{"formula": "HfW2Fe9", "sg": "R-3m, rhombohedral", "case": "neutral tungsten vacancy, 36-atom supercell, referenced to the pure elements", "xc": "MACE-MPA-0 (machine-learned potential)", "energy of formation [eV]": 3.07}
{"formula": "CsAu3S2", "sg": "P-3m1, trigonal", "case": "neutral cesium vacancy, 36-atom supercell, referenced to the pure elements", "xc": "HSE06", "remark": "doubtful: it includes the strain energy of another functional's geometry", "energy of formation [eV]": 3.86}
{"formula": "TaVAl", "sg": "Imma, orthorhombic", "case": "neutral antisite vanadium on the tantalum sublattice, 36-atom supercell, referenced to the pure elements", "xc": "HSE06", "remark": "doubtful: it includes the strain energy of another functional's geometry", "energy of formation [eV]": 0.95}
{"formula": "Sc4Pt2AgCu", "sg": "R-3m", "case": "neutral Ag-on-Cu antisite, 32-atom cell, from the pure elements", "xc": "r²SCAN+SOC", "remark": "doubtful: it includes the strain energy of another functional's geometry", "energy of formation [eV]": 0.10}
{"formula": "ZrTiSe2Te2", "case": "neutral antisite titanium on the tellurium sublattice in a sheet, 36-atom supercell, referenced to the pure elements", "xc": "PBEsol", "energy of formation [eV]": 2.14}
{"formula": "CaAuAgIn", "sg": "F-43m, cubic", "case": "neutral antisite silver on the indium sublattice, 32-atom supercell, referenced to the pure elements", "xc": "HSE06", "remark": "doubtful: it includes the strain energy of another functional's geometry", "energy of formation [eV]": 0.51}
{"formula": "RuPt2NiAl4", "sg": "I4/mmm, tetragonal", "case": "neutral antisite ruthenium on the nickel sublattice, 32-atom supercell, referenced to the pure elements", "xc": "SOGGA", "remark": "doubtful: it includes the strain energy of another functional's geometry", "energy of formation [eV]": -0.47}
{"formula": "BaAu2In", "sg": "R-3m, rhombohedral", "case": "neutral gold vacancy, 32-atom supercell, referenced to the pure elements", "xc": "PET-MAD-S 1.6 (machine-learned potential)", "energy of formation [eV]": 0.88}
{"formula": "ordered ScSe0.25S0.75", "sg": "Cmmm, orthorhombic", "case": "neutral antisite sulfur on the selenium sublattice, 32-atom supercell, referenced to the pure elements", "xc": "r²SCAN", "energy of formation [eV]": -0.54}
{"formula": "CuMnGaS3", "sg": "P1, triclinic", "case": "neutral antisite copper on the sulfur sublattice (next to 2 Cu, 1 Ga and 1 Mn), 36-atom supercell, referenced to the pure elements", "xc": "PET-OMat-S+D3(BJ) (machine-learned potential)", "energy of formation [eV]": 3.77}
{"formula": "La6IrTe2", "sg": "P31m", "case": "neutral La interstitial, 27-atom cell, from the pure elements", "xc": "PET-OMat-S (machine-learned potential)", "energy of formation [eV]": 2.18}
{"formula": "Y8InSn5", "sg": "I-4, tetragonal", "case": "neutral yttrium self-interstitial, 28-atom supercell, referenced to the pure elements", "xc": "mBEEF", "remark": "doubtful: it includes the strain energy of another functional's geometry", "energy of formation [eV]": 2.62}
{"formula": "Al7As3Sb4", "sg": "R3m, rhombohedral", "case": "neutral antisite antimony on the arsenic sublattice (site 2 of 3), 42-atom supercell, referenced to the pure elements", "xc": "MACE-MPA-0 (machine-learned potential)", "energy of formation [eV]": 0.53}
{"formula": "Ca2PtPdSn4", "sg": "Amm2, orthorhombic", "case": "neutral platinum vacancy, 32-atom supercell, referenced to the pure elements", "xc": "PET-OMAD-S (machine-learned potential)", "energy of formation [eV]": 2.03}
{"formula": "Zr6RhSb2", "sg": "P31m, trigonal", "case": "neutral antisite rhodium on the antimony sublattice, 27-atom supercell, referenced to the pure elements", "xc": "HSE06", "remark": "doubtful: it includes the strain energy of another functional's geometry", "energy of formation [eV]": 1.73}
{"formula": "YRh4NiGa2", "sg": "P4/mmm, tetragonal", "case": "neutral antisite rhodium on the nickel sublattice, 32-atom supercell, referenced to the pure elements", "xc": "PET-OMat-S (machine-learned potential)", "energy of formation [eV]": 0.56}
{"formula": "ordered GaP0.25As0.75", "sg": "Pm, monoclinic", "case": "neutral phosphorus vacancy (site 1 of 2), 32-atom supercell, referenced to the pure elements", "xc": "PET-OMAD-S (machine-learned potential)", "energy of formation [eV]": 3.00}
{"formula": "Ca4MgSn3", "sg": "C2/c, monoclinic", "case": "neutral magnesium vacancy, 32-atom supercell, referenced to the pure elements", "xc": "PBEsol", "energy of formation [eV]": 1.84}
{"formula": "InGa2AlO6", "sg": "R-3, rhombohedral", "case": "neutral oxygen self-interstitial, 40-atom supercell, referenced to the pure elements", "xc": "MACE-MPA-0+D3(BJ) (machine-learned potential)", "remark": "doubtful: the cells may differ in a second way, such as a distortion that only some of them made, so their differences needn't come from the stated change", "energy of formation [eV]": 1.33}
{"formula": "Au3GaAl2", "sg": "P21/m", "case": "neutral Ga-on-Al antisite (8-fold site), 24-atom cell, from the pure elements", "xc": "HSE06", "remark": "doubtful: it includes the strain energy of another functional's geometry", "energy of formation [eV]": 0.39}
{"formula": "americium(III) oxychloride (AmOCl)", "sg": "P4/nmm, tetragonal", "case": "neutral copper interstitial, 24-atom supercell, referenced to the pure elements", "xc": "HSE06", "remark": "doubtful: it includes the strain energy of another functional's geometry", "energy of formation [eV]": 2.35}
{"formula": "Cd2Zn3S2Se3", "sg": "Imm2, orthorhombic", "case": "neutral antisite sulfur on the selenium sublattice (next to 4 Zn), 30-atom supercell, referenced to the pure elements", "xc": "r²SCAN", "energy of formation [eV]": -0.22}
{"formula": "Sn2PtS4Se2", "case": "neutral Se vacancy (next to 1 Pt and 2 Sn) in a sheet, 27-atom cell, from the pure elements", "xc": "PET-OMat-S (machine-learned potential)", "energy of formation [eV]": 1.39}
{"formula": "Mo2GaB", "sg": "P6_3/mmc, hexagonal", "case": "neutral molybdenum vacancy, 32-atom supercell, referenced to the pure elements", "xc": "LAK", "remark": "doubtful: it includes the strain energy of another functional's geometry", "energy of formation [eV]": 2.43}
{"formula": "Nb2MoReSe8", "sg": "Pmm2, orthorhombic", "case": "neutral antisite rhenium on the niobium sublattice (site 2 of 2), 24-atom supercell, referenced to the pure elements", "xc": "r²SCAN+SOC", "remark": "doubtful: it includes the strain energy of another functional's geometry", "energy of formation [eV]": 1.25}
{"formula": "Ba5Ag3", "sg": "Fmmm, orthorhombic", "case": "neutral silver vacancy (site 1 of 3), in the barium-rich limit, using a cell of 32 atoms", "xc": "HSE06", "remark": "doubtful: it includes the strain energy of another functional's geometry", "energy of formation [eV]": 0.40}
{"formula": "Ga7P6Sb", "sg": "R3m, rhombohedral", "case": "neutral gallium vacancy (site 4 of 7), 42-atom supercell, referenced to the pure elements", "xc": "PBEsol", "remark": "doubtful", "energy of formation [eV]": 3.93}
{"formula": "Cd3AsI3", "sg": "Pm, monoclinic", "case": "neutral arsenic vacancy, 28-atom supercell, referenced to the pure elements", "xc": "MACE-MPA-0 (machine-learned potential)", "energy of formation [eV]": 1.52}
{"formula": "CaZnAsH", "sg": "R-3m, rhombohedral", "case": "neutral calcium self-interstitial, 56-atom supercell, referenced to the pure elements", "xc": "WC", "remark": "doubtful: it includes the strain energy of another functional's geometry", "energy of formation [eV]": 1.85}
{"formula": "Ba6GaSb2", "sg": "P31m, trigonal", "case": "neutral antimony vacancy, 27-atom supercell, referenced to the pure elements", "xc": "r²SCAN", "energy of formation [eV]": 3.88}
{"formula": "NaIrS2", "sg": "P-3m1, trigonal", "case": "neutral lithium interstitial, 36-atom supercell, referenced to the pure elements", "xc": "PET-OMat-S (machine-learned potential)", "energy of formation [eV]": 0.09}
{"formula": "Ti3VTe6", "sg": "R-3", "case": "neutral Te-on-Ti antisite (7-fold site), 30-atom cell, from the pure elements", "xc": "WC", "remark": "doubtful: it includes the strain energy of another functional's geometry", "energy of formation [eV]": 3.04}